First-principles data

formula	system	method	remark	result
Cu at the Σ5 (310)[001] symmetric tilt grain boundary in bcc Mo	one solute atom per 0.78 nm²	r2SCAN meta-GGA	only its sign was checked against measurements	free-surface minus interface segregation energy per solute atom (Rice-Wang, negative = embrittling), with the most stable site on either fracture surface -1.08 eV; W_sep(segregated) − W_sep(clean), solute at the lowest-energy site on either fracture surface -0.22 J/m2
Ti at the Σ7 (321)[-111] symmetric tilt grain boundary in fcc Ir	one solute atom per 0.83 nm²	DFT (PBEsol)	only its sign in r2SCAN was checked against measurements	ΔW_sep per solute atom (Rice-Wang), as-cleaved solute site, negative for embrittlement 0.24 eV
Al at the Cu(111)/β-Si3N4(0001) coincidence interface	one impurity atom per 0.50 nm², near-coincidence match of 9:1 surface cells, in-plane rotation 0°, misfit accommodated by straining Si3N4 -0.3% and -0.3%	DFT (PBEsol)	the same calculation in r2SCAN missed its lab check; an idealized interface, with no sites tried inside the Si3N4; the conductor would break within itself first; the fracture surfaces are metastable; includes a transfer of charge that parted faces wouldn't have	Rice-Wang change in work of separation per solute atom, solute on the Si3N4 fracture surface (negative if embrittling) 0.06 eV
Co-doped Σ13 (320)[001] symmetric tilt grain boundary in fcc Cu	solute concentration at the boundary of 1 atom/0.69 nm²	r2SCAN meta-GGA	only its sign was checked against measurements	ΔW_sep per solute atom (Rice-Wang), as-cleaved solute site, negative for embrittlement 0.24 eV; ΔW_sep (solute at its as-cleaved surface site) 0.06 J/m2
Si at the coincidence interface of Mo(110) with TiN(001)	one solute atom per 0.84 nm², matched at 12:10 surface cells, rotated by 26.2°, TiN strained by -1.9% and -4.1%	r2SCAN meta-GGA	this method missed its lab check; an idealized interface, with no sites tried inside the TiN; the fracture surfaces are metastable	change in Griffith work of interfacial separation per solute atom (Rice-Wang, negative if embrittling), solute on the molybdenum fracture surface -0.99 eV; change in work of separation per unit area (solute on the Mo fracture surface) -0.19 J/m2
copper segregated at the Ru(0001)∥N-terminated WC-type TaN(0001) coincidence interface	one impurity atom per 1.01 nm², near-coincidence match of 16:13 surface cells, in-plane rotation 13.9°, misfit accommodated by straining TaN 2.2% and 2.2%	DFT (PBEsol)	the same calculation in r2SCAN missed its lab check; an idealized interface, with no sites tried inside the TaN; the fracture surfaces are metastable	change in Griffith work of interfacial separation per solute atom (Rice-Wang, negative if embrittling), solute on the ruthenium fracture surface -0.02 eV
Mo in hcp Ru at the symmetric tilt grain boundary with boundary plane (11-23) and rotation axis [1-100]	solute concentration at the boundary of 1 atom/0.83 nm²	r2SCAN meta-GGA	only its sign was checked against measurements; the host has moments that may be an artifact	free-surface minus interface segregation energy per solute atom (Rice-Wang, negative = embrittling), with the most stable site on either fracture surface 0.05 eV; W_sep(segregated) − W_sep(clean), solute at the lowest-energy site on either fracture surface 0.01 J/m2
interstitial N at the (103)[010] symmetric tilt grain boundary in C11b WSi2	one solute atom per 1.00 nm²	DFT (PBEsol)	not checked against measurements	free-surface minus interface segregation energy per solute atom (Rice-Wang, negative = embrittling), with the most stable site on either fracture surface -2.68 eV
substitutional Mn at the Ni site of the Σ5 (310)[001] symmetric tilt grain boundary in CsCl-type NiAl	solute concentration at the boundary of 1 atom/0.78 nm²	r2SCAN meta-GGA	not checked against measurements; the host has moments that may be an artifact	ΔW_sep per solute atom (Rice-Wang), as-cleaved solute site, negative for embrittlement -0.04 eV; ΔW_sep (solute at its as-cleaved surface site) -0.01 J/m2; segregation energy at the free surface without solute redistribution after cleavage, zero at a substitutional site in bulk NiAl (negative = segregates) -0.73 eV
NiAl(110) / TaN(0001) (WC type, Ta-terminated) coincidence interface containing interstitial H	one impurity atom per 1.51 nm², near-coincidence match of 13:20 surface cells, in-plane rotation 16.1°, misfit accommodated by straining TaN 1.5% and -0.6%	DFT (PBEsol)	the same calculation in r2SCAN missed its lab check; an idealized interface, with no sites tried inside the TaN; the conductor would break within itself first	Rice-Wang change in work of separation per solute atom, solute on the TaN fracture surface (negative if embrittling) -1.21 eV
S at the Ir/α-Al2O3 coincidence phase boundary, (111) plane of Ir against the Al-terminated (0001) plane of α-Al2O3	one impurity atom per 0.77 nm², near-coincidence match of 3:1 surface cells, in-plane rotation 30°, misfit accommodated by straining Al2O3 -1.1% and -1.1%	r2SCAN meta-GGA	this method missed its lab check; an idealized interface, with no sites tried inside the Al2O3; the cell's two interfaces act on each other across the thin layer	change in Griffith work of interfacial separation per solute atom (Rice-Wang, negative if embrittling), solute on the iridium fracture surface -3.54 eV; change in work of separation per unit area (solute on the Ir fracture surface) -0.74 J/m2
Cu at the coincidence interface of Ir(111) with Ti-terminated TiN(111)	one solute atom per 1.02 nm², matched at 16:13 surface cells, rotated by 13.9°, TiN strained by 0.8% and 0.8%	RPBE	the same calculation in r2SCAN missed its lab check; an idealized interface, with no sites tried inside the TiN; the conductor would break within itself first	change in Griffith work of interfacial separation per solute atom (Rice-Wang, negative if embrittling), solute on the iridium fracture surface -0.23 eV
phosphorus substituted for nickel at the coincidence-site-lattice (CSL) interface of NiAl(110) and Ru(0001)	one solute atom per 0.93 nm², with Ru strained -0.2% and -2.2% to fit a 8:15 surface-cell match at 30° rotation	r2SCAN meta-GGA	this method missed its lab check; an idealized interface, with no sites tried inside the Ru; the conductor would break within itself first	change in Griffith work of interfacial separation per solute atom (Rice-Wang, negative if embrittling), solute on the ruthenium fracture surface -1.02 eV; change in work of separation per unit area (solute on the Ru fracture surface) -0.18 J/m2
Ti segregated at the Σ3 (111)[1-10] symmetric tilt grain boundary in fcc Al	solute concentration at the boundary of 1 atom/0.83 nm²	RPBE	only its sign in r2SCAN was checked against measurements; may depend on the cell's size	ΔW_sep per solute atom (Rice-Wang), as-cleaved solute site, negative for embrittlement 0.50 eV
C at the Cu(111)/Ti(0001) coincidence interface	one solute atom per 0.66 nm², with Ti strained -0.6% and -0.6% to fit a 4:3 surface-cell match at 30° rotation	DFT (PBEsol)	the same calculation in r2SCAN missed its lab check; an idealized interface, with no sites tried inside the Ti; a lower, rearranged form isn't counted; the conductor would break within itself first	change in Griffith work of interfacial separation per solute atom (Rice-Wang, negative if embrittling), solute on the copper fracture surface 1.89 eV
Co at the coincidence-site-lattice interface Cu(111)/bcc Ta(110)	one solute atom per 0.78 nm², with Ta strained 3.1% and -2.7% to fit a 14:10 surface-cell match at 10.2° rotation	RPBE	the same calculation in r2SCAN missed its lab check; an idealized interface, with no sites tried inside the Ta; the conductor would break within itself first	change in Griffith work of interfacial separation per solute atom (Rice-Wang, negative if embrittling), solute on the copper fracture surface 0.48 eV
P substituting for Al at the coincidence interface of RuAl(110) with Si-terminated 3C-SiC(111)	one solute atom per 1.64 nm², matched at 13:20 surface cells, rotated by 16.1°, SiC strained by 0.8% and -1.3%	r2SCAN meta-GGA	this method missed its lab check; an idealized interface, with no sites tried inside the SiC; the host has moments that may be an artifact	Rice-Wang change in work of separation per solute atom, solute on the RuAl fracture surface (negative if embrittling) -0.16 eV; change in interfacial work of separation ΔW_sep per area, solute on the RuAl side after fracture -0.02 J/m2
titanium at the coincidence-site-lattice interface between rhodium (111) and titanium-terminated TiN(111)	one impurity atom per 1.00 nm², near-coincidence match of 16:13 surface cells, in-plane rotation 13.9°, misfit accommodated by straining TiN -0.4% and -0.4%	r2SCAN meta-GGA	this method missed its lab check; an idealized interface, with no sites tried inside the TiN; the conductor would break within itself first	change in Griffith work of interfacial separation per solute atom (Rice-Wang, negative if embrittling), solute on the rhodium fracture surface -0.50 eV; change in work of separation per unit area (solute on the Rh fracture surface) -0.08 J/m2
Cu substituting for Ru at the coincidence interface of RuAl(110) with Ti-terminated TiN(111)	one solute atom per 1.64 nm², matched at 13:21 surface cells, rotated by 11.3°, TiN strained by 1.7% and -1.2%	r2SCAN meta-GGA	this method missed its lab check; an idealized interface, with no sites tried inside the TiN; the conductor would break within itself first	Rice-Wang change in work of separation per solute atom, solute on the RuAl fracture surface (negative if embrittling) -0.57 eV; change in interfacial work of separation ΔW_sep per area, solute on the RuAl side after fracture -0.06 J/m2
interstitial fluorine at the Σ3 (111)[1-10] symmetric tilt GB in RhAl (CsCl structure type)	solute concentration at the boundary of 1 atom/0.61 nm²	RPBE	not checked against measurements; the fracture surfaces are metastable	free-surface minus interface segregation energy per solute atom (Rice-Wang, negative = embrittling), with the most stable site on either fracture surface -3.19 eV
Mg segregant at the Ti-terminated Cu(111)/TiN(111) coincidence interface	one impurity atom per 0.66 nm², near-coincidence match of 4:3 surface cells, in-plane rotation 30°, misfit accommodated by straining TiN -2.4% and -2.4%	RPBE	the same calculation in r2SCAN missed its lab check; an idealized interface, with no sites tried inside the TiN; the conductor would break within itself first	change in Griffith work of interfacial separation per solute atom (Rice-Wang, negative if embrittling), solute on the copper fracture surface -0.30 eV
S substituting for Si at the coincidence interface of Si-terminated NiSi2(111) with Si-terminated 3C-SiC(111)	one solute atom per 1.13 nm², matched at 9:13 surface cells, rotated by 13.9°, SiC strained by 2.9% and 2.9%	DFT (PBEsol)	the same calculation in r2SCAN missed its lab check; an idealized interface, with no sites tried inside the SiC; the conductor would break within itself first; includes a transfer of charge that parted faces wouldn't have	Rice-Wang change in work of separation per solute atom, solute on the SiC fracture surface (negative if embrittling) -2.13 eV
interstitial B at the coincidence interface of NiAl(110) with bcc Ta(110)	one solute atom per 0.70 nm², with Ta strained 0.1% and 0.1% to fit a 2:3 surface-cell match at 0° rotation	r2SCAN meta-GGA	this method missed its lab check; an idealized interface, with no sites tried inside the Ta; the conductor would break within itself first	change in Griffith work of interfacial separation per solute atom (Rice-Wang, negative if embrittling), solute on the tantalum fracture surface 0.96 eV; change in work of separation per unit area (solute on the Ta fracture surface) 0.22 J/m2
Cl substituting for Si at the (110) twin boundary in MnP-type NiSi	one solute atom per 0.68 nm²	DFT (PBEsol)	not checked against measurements; the fracture surfaces are metastable	free-surface minus interface segregation energy per solute atom (Rice-Wang, negative = embrittling), with the most stable site on either fracture surface -3.68 eV